SrLaCuTe3 (#63), Mg at the Cu position (Mg_Cu), substitution level 1/6; WC (remark: doubtful: it includes the strain energy of another functional's geometry); energy of substitution: -0.72 eV
TaNi6In (#123), Co at the Ni position (Co_Ni) (next to 2 In, 8 Ni and 2 Ta), substitution level 1/24; MACE-MPA-0 (machine-learned potential); energy of substitution: 0.32 eV
PtCu3 (#139), Au at the Cu position (Au_Cu) (site 2 of 2), substitution level 1/24; PET-OMat-S (machine-learned potential); energy of substitution: 0.33 eV
černýite (CCdTS), Au at the Cu position (Au_Cu), substitution level 1/8; SevenNet-0 (machine-learned potential); energy of substitution: 0.77 eV
YAgTe2O8 (I-4), V substituting for Te (site 1 of 2), 1 in 8; GGA-PBEsol; energy of substitution: -4.41 eV
Zr2AuB2 (Cmmm), Sc substituting for Zr, 1 in 12; PET-MAD-S 1.6 (machine-learned potential); energy of substitution: 0.07 eV
Bi3SbSe3Te3 (Cm), As substituting for Bi (site 1 of 3), 1 in 12; DFT-LDA (remark: doubtful: it includes the strain energy of another functional's geometry); energy of substitution: 0.65 eV
Ti3Ga2O (#213), Pb at the Ga position (Pb_Ga), substitution level 1/8; vdW-DF2 (remark: doubtful: it includes the strain energy of another functional's geometry); energy of substitution: 2.26 eV
Ta2NbCN2 (#156), W at the Nb position (W_Nb), substitution level 1/4; r2SCAN meta-GGA; energy of substitution: 0.57 eV
Hf2Ti2GeSi7 (#5), As at the Ge position (As_Ge), substitution level 1/4; HSE06 hybrid DFT; energy of substitution: -0.49 eV
Mg2In9Ga (P4/mmm), Zn substituting for Mg, 1 in 4; MACE-MPA-0 (machine-learned potential); energy of substitution: 0.47 eV
CoAg4Al3 (#25), Fe at the Co position (Fe_Co), substitution level 1/4; BEEF-vdW (remark: doubtful: it includes the strain energy of another functional's geometry); energy of substitution: 0.27 eV